First-principles data

crystal, symmetry, system, method, result
PtSbSe, P213, (210) facet, LDA, γ_surf 0.79 J m-2
ordered Mg2.5Zn0.5Sb2, P3m1, "temperature: 300, bands: hse06, doping: 19", "Boltzmann transport at a constant relaxation time (r2SCAN's bands fitted to HSE06's, with spin-orbit coupling)", "thermoelectric power from the band structure alone for 10¹⁹ electrons/cm³ at 300 K -255 μV K⁻¹; m*_cond (10¹⁹ electrons/cm³, 300 K) 0.19 mₑ; complexity factor at 300 K under 10¹⁹ cm⁻³ electron doping 7.2; n-type PF_max (300 K, τ = 10 fs) 13.1 μW/(cm K²); (S²σ)_max for electron doping along the highest-PF axis (CRTA, τ = 10 fs, T = 300 K) 15.0 μW/(cm K²); best-to-worst-axis S²σ ratio at 300 K, at the electron concentration that maximises the best-axis S²σ 1.6"
Ni2GaAl2, P-3m1, -, r2SCAN, average volume per atom 13.6 Å^3/atom
BaSc4O6, Cmcm, -, "r2SCAN, for the best-conducting or the mean polarisation", ħω_p of the lowest plasmon (most conductive polarisation or polarisation average) 2.18 eV